Simulation summary

A palladium dopant on a zirconium site (Pd_{Zr}) in monoclinic zirconium oxide in No. 14 (charge -2, atom: O with 1 Pd at 1.97 Å and 2 Zr at 2.00 to 2.15 Å, 2.0 Å from the defect) was studied in r2SCAN ΔSCF (remark: such values missed their lab check), where its core-level O 1s binding-energy shift (relative to the same site in the perfect crystal) equals -0.40 eV, its core-level O 1s binding-energy shift (relative to the mean over O's sites in the perfect crystal) equals -0.62 eV, its initial-state part of the O 1s shift (relative to the same site in the perfect crystal) equals -0.15 eV and its final-state (screening) part of the O 1s shift (relative to the same site in the perfect crystal) equals -0.25 eV.
An O atom (bonded to C, and to Zn of the surface) of intact adsorbed acetic acid on hydroxylated (0001) slab of wurtzite ZnO (bridging OH: 5.6 nm⁻²) (at a coverage of 0.92/nm²) was studied in PBEsol ΔSCF on r2SCAN+rVV10 geometries (remark: not checked against measurements; the slab has an unscreened polarization field; at best metastable, as a reacted form is lower; a bond of the surface opens), where its core-level O 1s binding-energy shift (relative to O bonded to C in gaseous AcOH) equals -4.33 eV.
A pair made of hydrogen in an interstitial position and a vacancy on the oxygen sublattice (H_{i}–V_{O}) in low quartz (silicon dioxide) (charge -1, atom: O with 2 Si at 1.59 to 1.77 Å, 2.4 Å from the defect) was studied in HSE06 ΔSCF on r2SCAN geometries (remark: such values missed their lab check), where its core-level O 1s binding-energy shift (relative to the perfect crystal) equals -2.50 eV.
Within HSE06 ΔSCF on r2SCAN+rVV10 geometries, an O atom (in C10H14IrO4; bonded to C and Ir; one of 4 alike) of the adsorbed product of the step N-H* + Ir(acac)3 → N-Ir(acac)2* + Hacac on β-Si3N4(0001) slab terminated by 6.0 NH2 and 6.0 NH per square nanometer of surface (at a coverage of 0.67/nm²) (remark: not checked against measurements; the product may have lower forms; less sure, as electrons probably drifted into a level that the hole pulls down) is found to have a core-level O 1s binding-energy shift (relative to O bonded to C and Ir in gaseous Ir(acac)3) of -0.89 eV.